Task: estimate the SG4 result for ThAsS(101) (P4/nmm) (film 7.2 angstroms in thickness).
Answer: density of states N(E) averaged over approximately E_F ± 0.2 eV 0.487 states/eV per atom

Task: estimate the r2SCAN+rVV10 result for Ta7V6 (R-3m).
Answer: density of states N(E) averaged over approximately E_F ± 0.4 eV 0.953 states/eV per atom

Q: What does r²SCAN give for a Zn-on-Si substitution in Pd5SnSi (P4/mmm) (1/4 substitution)?
A: The energy of substitution is 1.55 eV.

Q: What does GGA-PBEsol give for a neutral Ca vacancy in Ca2Ag (I4/mcm) (cell size N_atoms = 24)?
A: The density of states N(E) averaged over approximately E_F ± 0.4 eV is 0.769 states/eV per atom.

Q: What does GGA-PBEsol give for Pr2BiO2(101) (I4/mmm) (film 7.6 angstroms in thickness)?
A: The E_vac − E_F is 2.40 eV.

Q: What does r2SCAN+rVV10 give for MgSc5N6 (C2/m)?
A: The density of states N(E) averaged over approximately E_F ± 0.4 eV is 0.345 states/eV per atom.

Q: What does v2-sregTM give for ZrTaSe2Te2 (P-3m1)?
A: The density of states N(E) averaged over approximately E_F ± 0.4 eV is 0.409 states/eV per atom.

Q: What does DFT-LDA give for BaCaMgMoO6 (F-43m) (remark: doubtful: the cell and its end members may not have kept one structure)?
A: The mixing energy relative to Ba2MgMoO6 and Ca2MgMoO6 in the Fm-3m structure is 18.37 meV/atom.

Q: What does r²SCAN give for a neutral Na vacancy in NaAu3ZrTe4 (P-43m) (cell size N_atoms = 36)?
A: The average outward displacement of the defect's nearest neighbors is -0.170 angstrom and the largest displacement of a host atom is 0.170 angstrom.

Q: What does MS0 give for a Pb-on-Pt substitution (next to 11 Fe and 1 Mn) in MnFe8Pt3 (P2/m) (1/6 substitution) (remark: not the ground state)?
A: The density of states N(E) averaged over approximately E_F ± 0.4 eV is 0.653 states/eV per atom, the spin polarization near E_F is -43.35 %, the total magnetization of the cell is 53.97 μ_B and the maximum local spin moment is 3.692 μ_B.

Task: estimate the vdW-DF-C09 result for HfPt2Si2(100) (I4/mmm) (film 7.9 angstroms in thickness).
Answer: E_vac − E_F 4.69 eV

Q: What does DFT-LDA give for the (111) surface of Cu3Si (Pm-3m) (4.2 Å film)?
A: The density of states N(E) averaged over approximately E_F ± 0.2 eV is 0.448 states/eV per atom.

Q: What does GGA-PBEsol give for Sn substituting for W in Ba2WO5 (Pnma) (1 in 4)?
A: The energy of substitution is 7.11 eV.

Task: estimate the r²SCAN result for La2RhGa(010) (P21/m) (film 3.9 angstroms in thickness).
Answer: γ_surf 0.91 J/m²

Task: estimate the HSE result for In2SnSe3 (P21/m).
Answer: ΔE_f -0.45 eV per atom

Q: What does r²SCAN give for Y4ScCu5(101) (P4/mmm) (film 13.3 angstroms in thickness)?
A: The average nearest-neighbor distance is 2.791 angstrom, the height difference between the highest and lowest nuclei in the film is 12.41 angstrom and the minimum distance between any two atoms is 2.618 angstrom.

Task: estimate the HSE result for Ba2YS3(010) (C2/m) (film 12.6 angstroms in thickness).
Answer: calculated band-gap energy 0.00 eV

Task: estimate the DFT-LDA result for NpAu2Si2(100) (I4/mmm) (film 8.3 angstroms in thickness) (remark: doubtful: it includes the strain energy of another functional's geometry).
Answer: γ_surf 1.58 J/m²

Task: estimate the GGA-PBEsol result for Ga2Al5As7 (Cm).
Answer: calculated largest energy gap near the Fermi level 1.330 eV and calculated energy of the lowest unoccupied state relative to the highest occupied state 1.330 eV

Q: What does GGA-PBEsol give for RhCo4 (I4/mmm)?
A: The B_0 is 239 GPa.

Q: What does r²SCAN give for La8AuZn2 (P-1)?
A: The density of states N(E) averaged over approximately E_F ± 0.4 eV is 1.043 states/eV per atom.

Q: What does r²SCAN give for Pt substituting for Au (14-fold site) in CaAu6Si2 (P4/mmm) (1 in 24)?
A: The cell length a is 4.450 angstrom, the unit-cell edge length c is 8.299 angstrom, the average nearest-neighbor distance at the 14-coordinate dopant site is 2.970 angstrom and the ΔV/V (per-atom volumes) is -0.322 %.

Q: What does DFT-LDA give for CaMnFeSi2 (I-4m2)?
A: The density of states N(E) averaged over approximately E_F ± 0.4 eV is 0.659 states/eV per atom, the spin polarization near E_F is -28.01 % and the maximum local spin moment is 2.066 μ_B.

Q: What does MACE-MPA-0 (machine-learned potential) give for a neutral Ir vacancy in IrGaO4 (I41md) (24-atom cell, from the pure elements)?
A: The ΔE_f is 6.30 eV.